Simulation summary

According to scalar-relativistic r2SCAN, a single gas-phase pair of neutral Sc and Pd atoms (lowest-lying state found, unrestricted orbitals) has a ⟨S²⟩(R = 1.2 Å) of 0.77, a ⟨S²⟩(R = 1.3 Å) of 0.77, a ⟨S²⟩(R = 1.4 Å) of 0.76, a ⟨S²⟩(R = 1.5 Å) of 0.76, a ⟨S²⟩(R = 1.6 Å) of 0.76 and a ⟨S²⟩(R = 1.8 Å) of 0.77.
According to scalar-relativistic r2SCAN, an isolated pair of neutral Ba and Ta atoms (lowest electronic state found, spin-unrestricted) has a ⟨S²⟩(R = 1.5 Å) of 3.76, a ⟨S²⟩(R = 1.6 Å) of 3.77, a ⟨S²⟩(R = 1.8 Å) of 3.78, a ⟨S²⟩(R = 2 Å) of 8.79, a ⟨S²⟩(R = 2.2 Å) of 8.81 and a ⟨S²⟩(R = 2.4 Å) of 8.82.
According to scalar-relativistic r2SCAN, a single gas-phase pair of neutral Mo and Ir atoms (lowest-lying state found, unrestricted orbitals) has a ⟨S²⟩(R = 0.35 Å) of 1.76, a ⟨S²⟩(R = 0.4 Å) of 0.97, a ⟨S²⟩(R = 0.45 Å) of 3.77, a ⟨S²⟩(R = 0.5 Å) of 8.75, a ⟨S²⟩(R = 0.6 Å) of 8.75 and a ⟨S²⟩(R = 0.7 Å) of 8.75.
At the scalar-relativistic r2SCAN level, a single gas-phase pair of neutral Nb and Hg atoms (lowest-lying state found, unrestricted orbitals) shows a ⟨S²⟩(R = 1.4 Å) of 8.76, a ⟨S²⟩(R = 1.5 Å) of 8.76, a ⟨S²⟩(R = 1.6 Å) of 8.76, a ⟨S²⟩(R = 1.8 Å) of 8.76, a ⟨S²⟩(R = 2 Å) of 8.76 and a ⟨S²⟩(R = 2.2 Å) of 8.76.
According to scalar-relativistic r2SCAN, a single gas-phase pair of neutral Ba and Au atoms (lowest-lying state found, unrestricted orbitals) has a ⟨S²⟩(R = 0.9 Å) of 0.82, a ⟨S²⟩(R = 1 Å) of 0.77, a ⟨S²⟩(R = 1.1 Å) of 0.77, a ⟨S²⟩(R = 1.2 Å) of 0.77, a ⟨S²⟩(R = 1.3 Å) of 0.76 and a ⟨S²⟩(R = 1.4 Å) of 0.76.
According to scalar-relativistic r2SCAN, an isolated pair of neutral Ge and Au atoms (lowest electronic state found, spin-unrestricted) has a ⟨S²⟩(R = 0.35 Å) of 1.17, a ⟨S²⟩(R = 0.4 Å) of 0.78, a ⟨S²⟩(R = 0.45 Å) of 0.77, a ⟨S²⟩(R = 0.5 Å) of 0.76, a ⟨S²⟩(R = 0.6 Å) of 0.76 and a ⟨S²⟩(R = 0.7 Å) of 0.76.
At the scalar-relativistic r2SCAN level, an isolated pair of neutral Y and La atoms (lowest electronic state found, spin-unrestricted) shows a ⟨S²⟩(R = 0.35 Å) of 0.00, a ⟨S²⟩(R = 0.4 Å) of 0.00, a ⟨S²⟩(R = 0.45 Å) of 0.00, a ⟨S²⟩(R = 0.5 Å) of 6.01, a ⟨S²⟩(R = 0.6 Å) of 2.01 and a ⟨S²⟩(R = 0.7 Å) of 6.01.
According to scalar-relativistic r2SCAN, a single gas-phase pair of neutral Li and Si atoms (lowest-lying state found, unrestricted orbitals) has a ⟨S²⟩(R = 2 Å) of 3.75.
According to scalar-relativistic r2SCAN, a single gas-phase pair of neutral K and Pb atoms (lowest-lying state found, unrestricted orbitals) has a ⟨S²⟩(R = 0.3 Å) of 0.75, a ⟨S²⟩(R = 0.35 Å) of 0.76, a ⟨S²⟩(R = 0.4 Å) of 0.76, a ⟨S²⟩(R = 0.45 Å) of 0.76, a ⟨S²⟩(R = 0.5 Å) of 3.76 and a ⟨S²⟩(R = 0.6 Å) of 8.76.
At the scalar-relativistic r2SCAN level, a single gas-phase pair of neutral Mo and Sn atoms (lowest-lying state found, unrestricted orbitals) shows a ⟨S²⟩(R = 1.4 Å) of 2.02, a ⟨S²⟩(R = 1.5 Å) of 6.07, a ⟨S²⟩(R = 1.6 Å) of 6.07, a ⟨S²⟩(R = 1.8 Å) of 6.12, a ⟨S²⟩(R = 2 Å) of 6.24 and a ⟨S²⟩(R = 2.2 Å) of 6.51.
At the scalar-relativistic r2SCAN level, an isolated pair of neutral Ne and Y atoms (lowest electronic state found, spin-unrestricted) shows a ⟨S²⟩(R = 0.2 Å) of 0.75, a ⟨S²⟩(R = 0.25 Å) of 0.75, a ⟨S²⟩(R = 0.3 Å) of 0.75, a ⟨S²⟩(R = 0.35 Å) of 0.75, a ⟨S²⟩(R = 0.4 Å) of 0.75 and a ⟨S²⟩(R = 0.45 Å) of 0.75.
At the scalar-relativistic r2SCAN level, an isolated pair of neutral Mg and Sb atoms (lowest electronic state found, spin-unrestricted) shows a ⟨S²⟩(R = 2 Å) of 0.79, a ⟨S²⟩(R = 2.2 Å) of 0.81, a ⟨S²⟩(R = 2.4 Å) of 0.84 and a ⟨S²⟩(R = 2.6 Å) of 3.76.
At the scalar-relativistic r2SCAN level, a single gas-phase pair of neutral He and Ca atoms (lowest-lying state found, unrestricted orbitals) shows a ⟨S²⟩(R = 0.05 Å) of 6.00, a ⟨S²⟩(R = 0.07 Å) of 6.00, a ⟨S²⟩(R = 0.1 Å) of 6.00, a ⟨S²⟩(R = 0.125 Å) of 6.00, a ⟨S²⟩(R = 0.15 Å) of 2.12 and a ⟨S²⟩(R = 0.2 Å) of 2.01.
According to scalar-relativistic r2SCAN, a single gas-phase pair of neutral Be and Os atoms (lowest-lying state found, unrestricted orbitals) has a ⟨S²⟩(R = 0.45 Å) of 0.00, a ⟨S²⟩(R = 0.5 Å) of 0.00, a ⟨S²⟩(R = 0.6 Å) of 0.00, a ⟨S²⟩(R = 0.7 Å) of 0.00, a ⟨S²⟩(R = 0.8 Å) of 0.00 and a ⟨S²⟩(R = 0.9 Å) of 0.00.
At the scalar-relativistic r2SCAN level, a single gas-phase pair of neutral Ar and Cu atoms (lowest-lying state found, unrestricted orbitals) shows a ⟨S²⟩(R = 1.8 Å) of 0.75, a ⟨S²⟩(R = 2 Å) of 0.75, a ⟨S²⟩(R = 2.2 Å) of 0.75, a ⟨S²⟩(R = 2.4 Å) of 0.75, a ⟨S²⟩(R = 2.6 Å) of 0.75 and a ⟨S²⟩(R = 2.8 Å) of 0.75.
According to scalar-relativistic r2SCAN, a single gas-phase pair of neutral Se and Ir atoms (lowest-lying state found, unrestricted orbitals) has a ⟨S²⟩(R = 1.4 Å) of 0.76, a ⟨S²⟩(R = 1.5 Å) of 0.76, a ⟨S²⟩(R = 1.6 Å) of 0.76, a ⟨S²⟩(R = 1.8 Å) of 0.77 and a ⟨S²⟩(R = 2 Å) of 3.78.
According to scalar-relativistic r2SCAN, a single gas-phase pair of neutral Sc and Cs atoms (lowest-lying state found, unrestricted orbitals) has a ⟨S²⟩(R = 0.6 Å) of 2.01, a ⟨S²⟩(R = 0.7 Å) of 2.01, a ⟨S²⟩(R = 0.8 Å) of 2.00, a ⟨S²⟩(R = 0.9 Å) of 2.00, a ⟨S²⟩(R = 1 Å) of 6.01 and a ⟨S²⟩(R = 1.1 Å) of 6.02.
At the scalar-relativistic r2SCAN level, an isolated pair of neutral Ni and Ru atoms (lowest electronic state found, spin-unrestricted) shows a ⟨S²⟩(R = 0.7 Å) of 2.03, a ⟨S²⟩(R = 0.8 Å) of 2.07, a ⟨S²⟩(R = 0.9 Å) of 2.16, a ⟨S²⟩(R = 1 Å) of 2.24, a ⟨S²⟩(R = 1.1 Å) of 2.26 and a ⟨S²⟩(R = 1.2 Å) of 2.20.
At the scalar-relativistic r2SCAN level, an isolated pair of neutral B and Hg atoms (lowest electronic state found, spin-unrestricted) shows a ⟨S²⟩(R = 1.1 Å) of 0.75, a ⟨S²⟩(R = 1.2 Å) of 0.75, a ⟨S²⟩(R = 1.3 Å) of 0.76, a ⟨S²⟩(R = 1.4 Å) of 0.76, a ⟨S²⟩(R = 1.5 Å) of 0.76 and a ⟨S²⟩(R = 1.6 Å) of 0.76.
According to scalar-relativistic r2SCAN, an isolated pair of neutral Ca and Mn atoms (lowest electronic state found, spin-unrestricted) has a ⟨S²⟩(R = 0.2 Å) of 0.75, a ⟨S²⟩(R = 0.25 Å) of 0.75, a ⟨S²⟩(R = 0.3 Å) of 0.77, a ⟨S²⟩(R = 0.35 Å) of 0.77, a ⟨S²⟩(R = 0.4 Å) of 0.77 and a ⟨S²⟩(R = 0.45 Å) of 0.76.
At the scalar-relativistic r2SCAN level, a single gas-phase pair of neutral K and Ni atoms (lowest-lying state found, unrestricted orbitals) shows a ⟨S²⟩(R = 0.5 Å) of 0.77, a ⟨S²⟩(R = 0.6 Å) of 0.75, a ⟨S²⟩(R = 0.7 Å) of 0.75, a ⟨S²⟩(R = 0.8 Å) of 0.75, a ⟨S²⟩(R = 0.9 Å) of 0.75 and a ⟨S²⟩(R = 1 Å) of 0.75.
At the scalar-relativistic r2SCAN level, an isolated pair of neutral He and Nb atoms (lowest electronic state found, spin-unrestricted) shows a ⟨S²⟩(R = 0.7 Å) of 8.75, a ⟨S²⟩(R = 0.8 Å) of 8.75, a ⟨S²⟩(R = 0.9 Å) of 8.75, a ⟨S²⟩(R = 1 Å) of 8.75, a ⟨S²⟩(R = 1.1 Å) of 8.75 and a ⟨S²⟩(R = 1.2 Å) of 8.75.
According to scalar-relativistic r2SCAN, an isolated pair of neutral Tc and Pb atoms (lowest electronic state found, spin-unrestricted) has a ⟨S²⟩(R = 0.4 Å) of 3.76, a ⟨S²⟩(R = 0.45 Å) of 3.76, a ⟨S²⟩(R = 0.5 Å) of 0.75, a ⟨S²⟩(R = 0.6 Å) of 0.75, a ⟨S²⟩(R = 0.7 Å) of 0.75 and a ⟨S²⟩(R = 0.8 Å) of 0.76.
According to scalar-relativistic r2SCAN, a single gas-phase pair of neutral Si and Os atoms (lowest-lying state found, unrestricted orbitals) has a ⟨S²⟩(R = 1.2 Å) of 0.00, a ⟨S²⟩(R = 1.3 Å) of 0.35, a ⟨S²⟩(R = 1.4 Å) of 2.02, a ⟨S²⟩(R = 1.5 Å) of 2.02, a ⟨S²⟩(R = 1.6 Å) of 2.02 and a ⟨S²⟩(R = 1.8 Å) of 2.03.